threefold-coordinated oxygen vacancy adjacent to Sn and Sc in HfO2 at Δμ(O) = −2 eV was studied in VASP (PBEsol, Makov-Payne), where its depth of the first electron equals 1.56 eV, its optical depth of the first electron equals 2.92 eV and its correlation energy U equals -0.531 eV.